| Compound | Case | Method | Remark | Result |
|---|---|---|---|---|
| amorphous In-Ga-Zn oxide (In:Ga:Zn = 1:4:1) | O atom (bonded to 3 Ga; 3.69 Å from the defect) at interstitial H (charge +1; as a hydroxyl; nearest metals Ga at 2.3 Å, In at 2.8 Å, Ga at 3.0 Å, Zn at 3.1 Å and Ga at 3.2 Å) | r2SCAN meta-GGA | such values missed their lab check; a learned potential made the glass; includes a lasting rearrangement of the glass | quadrupole coupling C_Q of ¹⁷O 6.44 MHz; field-gradient asymmetry η 0.32 |
| a-In-Ga-O (cation ratio In:Ga = 3:1) | O atom (bonded to 3 In; 3.74 Å from the defect) at interstitial H (charge +1; as a hydroxyl; nearest metals Ga at 2.5 Å, In at 2.6 Å, In at 2.9 Å, In at 3.0 Å and In at 3.1 Å) | r2SCAN meta-GGA | such values missed their lab check; a learned potential made the glass | quadrupole coupling C_Q of ¹⁷O 4.73 MHz; field-gradient asymmetry η 0.73 |
| amorphous InGaZnO_x (In/Ga/Zn molar ratio 2/1/3) | O atom (bonded to 1 Ga and 2 Zn; 2.83 Å from the defect) at an O vacancy holding two H (charge +2; as one H on metal and a hydroxyl; the missing O was bonded to 1 Ga and 3 Zn; nearest metals Zn at 1.9 Å, Zn at 2.0 Å, Zn at 2.3 Å, Ga at 3.1 Å and Zn at 3.4 Å) | HSE06 on r2SCAN geometries | such values missed their lab check; a learned potential made the glass | quadrupole coupling C_Q of ¹⁷O 4.30 MHz |
| a-Ga-Zn-O (cation ratio Ga:Zn = 5:1) | O atom (bonded to 2 Ga; 3.99 Å from the defect) at an O vacancy (charge 0; the missing O was bonded to 3 Ga; nearest metals Ga at 1.5 Å, Ga at 1.5 Å, Ga at 2.0 Å, Ga at 3.2 Å and Zn at 3.3 Å) | r2SCAN meta-GGA | such values missed their lab check; a learned potential made the glass | quadrupole coupling C_Q of ¹⁷O -5.56 MHz; field-gradient asymmetry η 0.50 |
| amorphous InGaZnO_x (In/Ga/Zn molar ratio 10/1/1) | O atom (bonded to 4 In; 3.58 Å from the defect) at interstitial H (charge +1; as a hydroxyl; nearest metals In at 2.8 Å, In at 2.9 Å, In at 2.9 Å, In at 3.0 Å and In at 3.0 Å) | LAK on r2SCAN geometries | such values missed their lab check; a learned potential made the glass; includes a lasting rearrangement of the glass | quadrupole coupling C_Q of ¹⁷O 2.29 MHz |
| a-Ga-Zn-O (cation ratio Ga:Zn = 2:1) | O atom (bonded to 2 Ga and 1 Zn; 3.92 Å from the defect) at interstitial H (charge -1; as a hydroxyl; nearest metals Ga at 2.5 Å, Zn at 2.5 Å, Zn at 2.5 Å, Zn at 2.6 Å and Ga at 2.7 Å) | LAK on r2SCAN geometries | such values missed their lab check; a learned potential made the glass; metals trap two of the electrons; includes a lasting rearrangement of the glass | quadrupole coupling C_Q of ¹⁷O 5.26 MHz |
| amorphous In-Ga-Zn oxide (In:Ga:Zn = 2:3:1) | O atom (of a hydroxyl; neighbours Zn at 2.05 Å (which has 4 O), In at 2.16 Å (4 O); H at 0.968 Å; 0.97 Å from the defect) at interstitial H (charge -1; as a hydroxyl; nearest metals Zn at 2.4 Å, Zn at 2.5 Å, In at 2.6 Å, Ga at 2.9 Å and Ga at 3.3 Å) | HSE06 on r2SCAN geometries | such values missed their lab check; a learned potential made the glass; metals trap two of the electrons, and in HSE06 such forms are almost never as stable as charge +1; includes a lasting rearrangement of the glass | quadrupole coupling C_Q of ¹⁷O -6.14 MHz; field-gradient asymmetry η 0.39 |
| amorphous InGaZnO_x (In/Ga/Zn molar ratio 1/1/2) | O atom (bonded to 1 In, 1 Ga and 1 Zn; 2.98 Å from the defect) at an O vacancy with one H 2.1 Å away (charge -1; as H on metal; the missing O was bonded to 1 Ga and 3 Zn; the metals nearest to the vacant site are Ga at 1.5 Å, Zn at 1.7 Å, Zn at 1.8 Å, Zn at 2.0 Å and Zn at 3.3 Å) | LAK on r2SCAN geometries | such values missed their lab check; a learned potential made the glass; it may ionize in a larger cell; metals trap two of the electrons, and in HSE06 such forms are almost never as stable as charge +1 | quadrupole coupling C_Q of ¹⁷O 4.11 MHz |
| a-Ga-Zn-O (cation ratio Ga:Zn = 1:2) | O atom (bonded to 1 Ga and 3 Zn at 1.89 to 2.09 Å) (the 3rd highest in coupling of 3 such), undefected host, quenched structure no. 5 | HSE06 on r2SCAN geometries | such values missed their lab check; a learned potential made the glass | quadrupole coupling C_Q of ¹⁷O -1.05 MHz |
| a-In-Zn-O (cation ratio In:Zn = 1:1) | O atom (bonded to 1 In and 3 Zn; to 1 In and 2 Zn without the defect; 3.44 Å from the defect) at interstitial H (charge -1; as a hydroxyl; nearest metals Zn at 2.5 Å, In at 2.6 Å, In at 2.8 Å, Zn at 2.8 Å and In at 3.5 Å) | HSE06 on r2SCAN geometries | such values missed their lab check; a learned potential made the glass; it may ionize in a larger cell; metals trap two of the electrons, and in HSE06 such forms are almost never as stable as charge +1; includes a lasting rearrangement of the glass | quadrupole coupling C_Q of ¹⁷O 3.34 MHz |
| a-In-Ga-O (cation ratio In:Ga = 1:5) | O atom (of a hydroxyl; neighbours Ga at 1.99 Å (which has 5 O), Ga at 2.18 Å (6 O), In at 2.25 Å (6 O); H at 0.967 Å; 0.97 Å from the defect) at interstitial H (charge -1; as a hydroxyl; nearest metals Ga at 2.4 Å, Ga at 2.7 Å, In at 2.7 Å, Ga at 2.8 Å and In at 3.2 Å) | r2SCAN meta-GGA | such values missed their lab check; a learned potential made the glass; it may ionize in a larger cell; metals trap two of the electrons, and in HSE06 such forms are almost never as stable as charge +1 | quadrupole coupling C_Q of ¹⁷O -6.72 MHz; field-gradient asymmetry η 0.44 |
| amorphous-phase Ga2O3 | O atom (bonded to 3 Ga; 2.40 Å from the defect) at an O vacancy holding two H (charge 0; as two H on metals; the missing O was bonded to 3 Ga; nearest metals Ga at 1.6 Å, Ga at 2.0 Å, Ga at 2.1 Å, Ga at 3.0 Å and Ga at 3.6 Å) | HSE06 on r2SCAN geometries | such values missed their lab check; a learned potential made the glass | quadrupole coupling C_Q of ¹⁷O 5.39 MHz |
| a-In-Ga-O (cation ratio In:Ga = 2:1) | O atom (bonded to 2 In and 1 Ga; 2.30 Å from the defect) at interstitial H (charge -1; as H on metal; nearest metals Ga at 1.7 Å, In at 1.9 Å, Ga at 3.0 Å, In at 3.2 Å and In at 3.4 Å) | HSE06 on r2SCAN geometries | such values missed their lab check; a learned potential made the glass; the structure isn't a minimum in HSE06; usually not the lowest form at this charge | quadrupole coupling C_Q of ¹⁷O 6.43 MHz |
| amorphous InGaZnO_x (In/Ga/Zn molar ratio 1/3/6) | O atom (bonded to 2 Ga and 1 Zn; 3.56 Å from the defect) at an O vacancy (charge 0; the missing O was bonded to 1 In, 1 Ga and 2 Zn; nearest metals In at 1.6 Å, Ga at 1.9 Å, Zn at 2.1 Å, Zn at 2.1 Å and Zn at 3.5 Å) | HSE06 on r2SCAN geometries | such values missed their lab check; a learned potential made the glass | quadrupole coupling C_Q of ¹⁷O 4.35 MHz |
| amorphous Ga-Zn oxide (Ga:Zn = 1:5) | O atom (bonded to 1 Ga and 2 Zn; 3.88 Å from the defect) at interstitial H (charge +1; as a hydroxyl; nearest metals Zn at 2.3 Å, Zn at 2.3 Å, Zn at 2.5 Å, Zn at 2.6 Å and Zn at 2.6 Å) | HSE06 on r2SCAN geometries | such values missed their lab check; a learned potential made the glass | quadrupole coupling C_Q of ¹⁷O 3.97 MHz |
| amorphous InGaZnO_x (In/Ga/Zn molar ratio 5/1/6) | O atom (bonded to 2 In and 2 Zn; 3.95 Å from the defect) at an O vacancy (charge +2; the missing O was bonded to 3 In; nearest metals In at 2.1 Å, In at 2.3 Å, In at 2.4 Å, In at 3.0 Å and In at 3.2 Å) | r2SCAN meta-GGA | such values missed their lab check; a learned potential made the glass | quadrupole coupling C_Q of ¹⁷O 6.04 MHz; field-gradient asymmetry η 0.18 |
| a-In-Ga-O (cation ratio In:Ga = 1:2) | O atom (bonded to 3 Ga; 3.32 Å from the defect) at interstitial H (charge +1; as a hydroxyl; nearest metals Ga at 2.5 Å, Ga at 2.6 Å, Ga at 2.8 Å, Ga at 2.9 Å and In at 3.1 Å) | r2SCAN meta-GGA | such values missed their lab check; a learned potential made the glass; includes a lasting rearrangement of the glass | quadrupole coupling C_Q of ¹⁷O 6.08 MHz; field-gradient asymmetry η 0.45 |
| InGaZnO4 quenched into the amorphous state at 3 K ps⁻¹ | O atom (bonded to 1 In, 2 Ga and 1 Zn; 2.92 Å from the defect) at an O vacancy (charge +2; the missing O was bonded to 3 Ga; nearest metals Ga at 1.6 Å, Ga at 2.1 Å, Ga at 2.7 Å, Ga at 2.7 Å and In at 3.2 Å) | HSE06 on r2SCAN geometries | such values missed their lab check; a learned potential made the glass; includes a lasting rearrangement of the glass | quadrupole coupling C_Q of ¹⁷O -2.54 MHz |
| amorphous InGaZnO_x (In/Ga/Zn molar ratio 4/1/1) | O atom (bonded to 3 In and 1 Zn; 3.00 Å from the defect) at an O vacancy (charge 0; the missing O was bonded to 3 In and 2 Zn; nearest metals In at 1.5 Å, In at 2.3 Å, In at 2.4 Å, Zn at 2.4 Å and Zn at 2.5 Å) | r2SCAN meta-GGA | such values missed their lab check; a learned potential made the glass | quadrupole coupling C_Q of ¹⁷O -1.69 MHz; field-gradient asymmetry η 0.80 |
| a-In-Ga-O (cation ratio In:Ga = 1:1) | O atom (bonded to 1 In and 2 Ga; 2.90 Å from the defect) at an O vacancy with one H 3.7 Å away (charge -1; as H on metal; the missing O was bonded to 1 In and 2 Ga; the metals nearest to the vacant site are In at 1.5 Å, In at 2.0 Å, In at 2.4 Å, In at 3.3 Å and Ga at 3.3 Å) | r2SCAN meta-GGA | such values missed their lab check; a learned potential made the glass; it may ionize in a larger cell; metals trap two of the electrons, and in HSE06 such forms are almost never as stable as charge +1 | quadrupole coupling C_Q of ¹⁷O 5.53 MHz; field-gradient asymmetry η 0.54 |
| amorphous InGaZnO_x (In/Ga/Zn molar ratio 3/1/1) | O atom (bonded to 3 In and 1 Ga; 2.72 Å from the defect) at an O vacancy holding two H (charge 0; as two H on metals; the missing O was bonded to 4 In; nearest metals In at 2.1 Å, In at 2.2 Å, In at 2.4 Å, In at 2.6 Å and In at 3.8 Å) | r2SCAN meta-GGA | such values missed their lab check; a learned potential made the glass; the structure isn't a minimum in HSE06 | quadrupole coupling C_Q of ¹⁷O 1.59 MHz; field-gradient asymmetry η 0.39 |
| amorphous In-Zn oxide (In:Zn = 5:1) | O atom (bonded to 3 In and 1 Zn; to 4 In without the defect; 2.80 Å from the defect) at an O vacancy (charge +2; the missing O was bonded to 1 In and 2 Zn; nearest metals In at 2.2 Å, Zn at 2.3 Å, Zn at 2.5 Å, In at 3.2 Å and In at 3.7 Å) | LAK on r2SCAN geometries | such values missed their lab check; a learned potential made the glass; the sign means little, as η is near 1 | quadrupole coupling C_Q of ¹⁷O -2.93 MHz |
| amorphous In-Ga-Zn oxide (In:Ga:Zn = 2:1:2) | O atom (bonded to 3 In; 3.16 Å from the defect) at an O vacancy with one H 2.2 Å away (charge -1; as H on metal; the missing O was bonded to 3 In and 1 Ga; the metals nearest to the vacant site are Ga at 1.6 Å, In at 2.2 Å, In at 2.5 Å, In at 2.5 Å and Ga at 3.4 Å) | HSE06 on r2SCAN geometries | such values missed their lab check; a learned potential made the glass; it may ionize in a larger cell; metals trap two of the electrons, and in HSE06 such forms are almost never as stable as charge +1 | quadrupole coupling C_Q of ¹⁷O 6.00 MHz |
| amorphous InGaZnO_x (In/Ga/Zn molar ratio 3/2/1) | O atom (bonded to 2 Ga and 1 Zn; 3.75 Å from the defect) at an O vacancy holding one H (charge +1; as H on metal; the missing O was bonded to 1 In, 1 Ga and 2 Zn; nearest metals Ga at 1.9 Å, Zn at 2.3 Å, In at 2.5 Å, Zn at 2.6 Å and Ga at 3.2 Å) | HSE06 on r2SCAN geometries | such values missed their lab check; a learned potential made the glass; includes a lasting rearrangement of the glass | quadrupole coupling C_Q of ¹⁷O 5.63 MHz |